DFT results

crystal; space group; system; theory; remark; result
Li7TaO6; R3; -; DFT (r2SCAN); -; hole effective mass (harmonic mean over directions) 1.205 m_e
monoclinic O₃Sb₂; P2₁/m; at 8 GPa; rev-vdW-DF2; doubtful; hole effective mass (harmonic mean over directions) 2.098 m_e
Sc2O3; C2/m; +3.6% shear strain between [001] and [010]; SOGGA11; -; hole effective mass (harmonic mean over directions) 2.734 m_e
Sr4SnS5; I4/m; -; DFT (r2SCAN); -; hole effective mass (harmonic mean over directions) 0.381 m_e
tetragonal CdTe₂Zn; P-4m2; -; DFT (LDA); -; hole effective mass (harmonic mean over directions) 0.146 m_e
hexagonal Kr; P6₃/mmc; +2% uniaxial strain along [1-100]; TASK; doubtful; hole effective mass (harmonic mean over directions) 4.018 m_e
triclinic C₂Cl₁₆Si₆; P-1; at 4.5 GPa; r2SCAN+D3(BJ)-ATM; doubtful; hole effective mass (harmonic mean over directions) 2.404 m_e
cubic AsCl₆Cs; F-43m; -; MS-B86bl; doubtful; hole effective mass (harmonic mean over directions) 5.515 m_e
Zn7S3Se4; Imm2; -; DFT (r2SCAN); -; hole effective mass (harmonic mean over directions) 0.369 m_e
CsAs4N3O6; P6/mmm; +1.8% shear strain between [1-100] and [11-20]; DFT-PBEsol; doubtful; hole effective mass (harmonic mean over directions) 2.387 m_e
tetragonal BrH₄InNa₂O₄; P4/nmm; -; SCAN; -; hole effective mass (harmonic mean over directions) 1.563 m_e
BaSiO3; R-3m; -0.75% biaxial strain in the (0001) plane; TM; -; hole effective mass (harmonic mean over directions) 1.916 m_e
triclinic C₆H₁₆B₂Cl₄N₂; P-1; -; r2SCAN+D3(BJ)-ATM; -; hole effective mass (harmonic mean over directions) 3.377 m_e
ilmenite CdO₃Sn; -; -; DFT-PBEsol; doubtful; hole effective mass (harmonic mean over directions) 2.575 m_e
monoclinic C₈H₁₈N₂O₄; C2/m; -; vdW-DF; doubtful; hole effective mass (harmonic mean over directions) 4.292 m_e
cubic AlIrSrZr; F-43m; -; rSCAN; -; hole effective mass (harmonic mean over directions) 0.368 m_e
rhombohedral CMgN₂; R-3m; -0.5% biaxial strain in the (11-20) plane; DFT (r2SCAN); -; "hole effective mass (harmonic mean over directions) 1.161 m_e; strain energy 0.516 meV/atom; mean biaxial stress (tension positive) -1.531 GPa"
orthorhombic Nb₂O₆Sr; Pbcn; -; DFT (r2SCAN); doubtful; hole effective mass (harmonic mean over directions) 2.820 m_e
monoclinic As₂Mg₃; C2/m; -; DFT-PBEsol; -; hole effective mass (harmonic mean over directions) 0.224 m_e
monoclinic C₄H₄N₈O₂; P2₁/c; +1.2% uniaxial strain along [001]; r2SCAN+D3(BJ); doubtful; hole effective mass (harmonic mean over directions) 3.212 m_e
PbIn2SnO6; R-3; at 3 GPa; TM; doubtful; hole effective mass (harmonic mean over directions) 1.543 m_e
triclinic C₁₄H₁₂N₂O₄; P-1; +0.8% biaxial strain in the (001) plane; r2SCAN+rVV10; -; "hole effective mass (harmonic mean over directions) 3.589 m_e; strain energy 0.038 meV/atom; mean biaxial stress (tension positive) 0.098 GPa"
orthorhombic Se₂Si; C222₁; -; DFT (r2SCAN); -; hole effective mass (harmonic mean over directions) 2.250 m_e
rhombohedral AlMg₂O₆V; R3; -; DFT-PBEsol; -; "hole effective mass (harmonic mean over directions) 1.337 m_e; modulus of rigidity (Hill average) 89.38 GPa; isotropic Young's modulus in the Voigt–Reuss–Hill (VRH) scheme 228.6 GPa; elastic stiffness constant C11 333.7 GPa; elastic stiffness constant C12 135.6 GPa"
Ca2BiInS5; Cmc21; at 6 GPa; DFT (r2SCAN); -; hole effective mass (harmonic mean over directions) 0.648 m_e
monoclinic C₁₀H₆Ga₂F₄N₄; C2/m; +3% uniaxial strain along [001], other dimensions held; r2SCAN+D3(BJ); doubtful; hole effective mass (harmonic mean over directions) 3.204 m_e
orthorhombic LaO₃Y; Imma; +2% biaxial strain in the (100) plane, other dimensions held; DFT-PBEsol; -; "hole effective mass (harmonic mean over directions) 1.059 m_e; strain energy 12.03 meV/atom; mean biaxial stress (tension positive) 6.389 GPa"
C2CdN2Se2; P21/c; -; DFT (r2SCAN); -; hole effective mass (harmonic mean over directions) 1.289 m_e
chalcopyrite GeMgP₂; -; +3% biaxial strain in the (001) plane, other dimensions held; PBEsol+D3; -; "hole effective mass (harmonic mean over directions) 0.251 m_e; strain energy 18.61 meV/atom; mean biaxial stress (tension positive) 4.383 GPa"
orthorhombic Be₄CdS₃Te₂; Imm2; -; SCAN; -; hole effective mass (harmonic mean over directions) 0.449 m_e
Rb2Ag2HfSe4; C222; -; DFT (r2SCAN); -; "hole effective mass (harmonic mean over directions) 0.766 m_e; modulus of rigidity (Hill average) 11.22 GPa; isotropic Young's modulus in the Voigt–Reuss–Hill (VRH) scheme 28.96 GPa; Poisson's ratio (Hill) 0.290; polycrystalline longitudinal sound velocity 2.661 km/s"
PbCO3; Pmmn; -; DFT (r2SCAN); doubtful; hole effective mass (harmonic mean over directions) 2.788 m_e